{"formula": "Cs2TlVF6", "sg": "No. 166", "xc": "r2SCAN+U", "modulus of rigidity [GPa]": 15.0, "Young's modulus [GPa]": 40.2, "Poisson's ratio (μ)": 0.34, "density [g/cm3]": 5.36, "modulus of hydrostatic compression [GPa]": 40.6, "universal elastic anisotropy index": 1.1, "observed": "Cs2TlVF6 (elpasolite, Fm-3m): density = 5.38 g/cm³ (powder)"}
{"formula": "(NH4)2Zn(H2P2O7)2·2H2O", "sg": "P-1", "xc": "r2SCAN+rVV10", "modulus of rigidity [GPa]": 15.5, "Young's modulus [GPa]": 38.5, "Poisson's ratio (μ)": 0.25, "density [g/cm3]": 2.29, "modulus of hydrostatic compression [GPa]": 22.4, "universal elastic anisotropy index": 2.6}
{"formula": "TiTaCr", "sg": "No. 74", "xc": "r2SCAN", "modulus of rigidity [GPa]": 48.0, "Young's modulus [GPa]": 128, "Poisson's ratio (μ)": 0.34, "density [g/cm3]": 9.53, "modulus of hydrostatic compression [GPa]": 131, "universal elastic anisotropy index": 0.57}
{"formula": "HfRh2IrB", "sg": "No. 123", "xc": "r2SCAN", "modulus of rigidity [GPa]": 114, "Young's modulus [GPa]": 297, "Poisson's ratio (μ)": 0.31, "density [g/cm3]": 14, "modulus of hydrostatic compression [GPa]": 256, "universal elastic anisotropy index": 0.25}
{"formula": "Lu2ZnO4", "sg": "C2/m", "xc": "r2SCAN", "modulus of rigidity [GPa]": 64.0, "Young's modulus [GPa]": 166, "Poisson's ratio (μ)": 0.30, "density [g/cm3]": 8.57, "modulus of hydrostatic compression [GPa]": 132, "universal elastic anisotropy index": 0.78}
{"formula": "LaAg3Al", "sg": "No. 107", "xc": "r2SCAN", "modulus of rigidity [GPa]": 13.3, "Young's modulus [GPa]": 37.5, "Poisson's ratio (μ)": 0.42, "density [g/cm3]": 7.41, "modulus of hydrostatic compression [GPa]": 73.5, "universal elastic anisotropy index": 1.6}
{"formula": "Fe2Ni3Rh", "sg": "No. 65", "xc": "r2SCAN", "modulus of rigidity [GPa]": 89.3, "Young's modulus [GPa]": 234, "Poisson's ratio (μ)": 0.31, "density [g/cm3]": 9.26, "modulus of hydrostatic compression [GPa]": 205, "universal elastic anisotropy index": 1.0}
{"formula": "YRu2Zn3", "sg": "P6/mmm", "xc": "r2SCAN", "modulus of rigidity [GPa]": 47.4, "Young's modulus [GPa]": 127, "Poisson's ratio (μ)": 0.34, "density [g/cm3]": 8.23, "modulus of hydrostatic compression [GPa]": 135, "universal elastic anisotropy index": 0.73}
{"formula": "TaNi2Au", "sg": "No. 119", "xc": "r2SCAN", "modulus of rigidity [GPa]": 60.3, "Young's modulus [GPa]": 166, "Poisson's ratio (μ)": 0.38, "density [g/cm3]": 15, "modulus of hydrostatic compression [GPa]": 227, "universal elastic anisotropy index": 3.2}
{"formula": "magnesium zirconium trioxide (MgZrO3)", "sg": "No. 148", "xc": "r2SCAN", "modulus of rigidity [GPa]": 77.1, "Young's modulus [GPa]": 198, "Poisson's ratio (μ)": 0.29, "density [g/cm3]": 4.68, "modulus of hydrostatic compression [GPa]": 153, "universal elastic anisotropy index": 0.36}
{"formula": "La3Pd6Ga2", "sg": "No. 229", "xc": "r2SCAN", "modulus of rigidity [GPa]": 38.1, "Young's modulus [GPa]": 98.3, "Poisson's ratio (μ)": 0.29, "density [g/cm3]": 8.89, "modulus of hydrostatic compression [GPa]": 78.4, "universal elastic anisotropy index": 0.73}
{"formula": "Sc2TeS2", "sg": "No. 71", "xc": "r2SCAN+rVV10", "modulus of rigidity [GPa]": 34.2, "Young's modulus [GPa]": 85.3, "Poisson's ratio (μ)": 0.25, "density [g/cm3]": 3.77, "modulus of hydrostatic compression [GPa]": 54.4, "universal elastic anisotropy index": 0.89}